First-principles data

Q: What does PBEsol give for GdSH (P4/nmm)?
A: The net magnetic moment μ is 2.33 μ_B/atom.

Q: What does r2SCAN give for Cd3SbCl3 (Pm)?
A: The CBM effective mass is 0.23 m0.